Calculated properties

| Crystal | Theory | Energy from the start [eV] |
|---|---|---|
| Si: silicon with 1 B and 3 O added, and 1 Si removed, in charge state −1, structure cee8ff | PBEsol | -0.88 |
| SiC: 4H-SiC with 2 C, 1 F and 1 N added, in charge state +1, structure a51269 | DFT-r2SCAN | -5.88 |
| HfO2: polar orthorhombic HfO2 with 2 H added, in charge state +2, structure 1676e0 | PBEsol | -0.39 |